Compound & Space group & experimental value & Method & Remark & Result \\
\hline
Cu1 O7 V2 Zn1 & No. 5 & - & HSE06 & - & optical dielectric constant 3.96; refractive index 1.99; birefringence 0.127; reflectivity below the band gap 0.110; optical polarizability 17.2 Å³ per formula unit \\
beta-BaHf(PO₄)₂ & - & - & r2SCAN & has imaginary modes & optical dielectric constant 2.85; refractive index 1.69; birefringence 0.001; reflectivity below the band gap 0.066; optical polarizability 16.4 Å³ per formula unit; max. polar LO freq. 1212 cm⁻¹ \\
O5 Pt1 Se2 & No. 15 & - & r²SCAN and r²SCAN+rVV10 & - & optical dielectric constant 4.47; ε_ion 2.27; refractive index 2.11; birefringence 0.247; reflectivity below the band gap 0.128; optical polarizability 14.8 Å³ per formula unit \\
Mn1 O4 Sn1 & No. 65 & - & HSE06 & - & optical dielectric constant 5.83; refractive index 2.42; birefringence 0.457; reflectivity below the band gap 0.172; optical polarizability 9.45 Å³ per formula unit \\
BaWO₄ (barium tungstate) & No. 141 & BaWO4 (tetragonal, I41/a): refractive index = 1.84 (at 1064 nm) & HSE06 & - & optical dielectric constant 2.82; refractive index 1.68; birefringence 0.097; reflectivity below the band gap 0.064; optical polarizability 10.4 Å³ per formula unit \\
Bi2 Hf3 Pd4 Sb2 & No. 121 & - & r2SCAN & - & optical dielectric constant 18.7; ε_ion 3.02; refractive index 4.33; birefringence 0.010; reflectivity below the band gap 0.390; optical polarizability 52.4 Å³ per formula unit \\
spinel MnIn₂O₄ & - & - & HSE06 & - & optical dielectric constant 3.88; refractive index 1.97; birefringence 0.000; reflectivity below the band gap 0.107; optical polarizability 10.8 Å³ per formula unit \\
PdCrO4 & Cmmm & - & HSE06 & - & optical dielectric constant 9.95; refractive index 3.15; birefringence 0.254; reflectivity below the band gap 0.269; optical polarizability 10.7 Å³ per formula unit \\
C₄H₄Li₂O₆ (lithium tartrate) & No. 9 & - & r²SCAN and r²SCAN+rVV10 & - & optical dielectric constant 2.43; ε_ion 1.68; refractive index 1.56; birefringence 0.112; reflectivity below the band gap 0.048; optical polarizability 11.1 Å³ per formula unit \\
LuGaO3 & P63cm & - & r2SCAN & - & optical dielectric constant 3.97; ε_ion 8.16; refractive index 1.99; birefringence 0.006; reflectivity below the band gap 0.110; optical polarizability 7.00 Å³ per formula unit \\
Cu6 Se8 Ta1 V1 & No. 115 & - & r2SCAN & - & optical dielectric constant 7.15; ε_ion 0.33; refractive index 2.67; birefringence 0.002; reflectivity below the band gap 0.208; optical polarizability 57.0 Å³ per formula unit \\
Bi2 S5 Sn2 & No. 164 & - & r²SCAN and r²SCAN+rVV10 & - & optical dielectric constant 16.6; ε_ion 200; refractive index 4.07; birefringence 0.942; reflectivity below the band gap 0.367; optical polarizability 45.6 Å³ per formula unit \\